Calculated properties

rutile GeO2
functional: G₀W₀@r²SCAN (with r²SCAN's spin-orbit coupling added)
calculated E_g^dir (G0W0+SOC): 4.40 eV
calculated difference between the direct and fundamental band gaps (G0W0+SOC): 0.00 eV

Nb9AuIn (space group I4mm)
functional: r²SCAN
magnetization M: 0.00 μ_B/atom

amorphous Al0.5Zr0.5O1.5N0.17 on GaN
functional: dielectric-dependent PBE0
remark: a learned potential made the glass
calculated band gap of the dielectric: 5.36 eV

Zr(0001) on YF3(001) (β-YF3 type)
functional: r²SCAN+rVV10 with HSE06 band edges
Schottky barrier height for electrons: 3.16 eV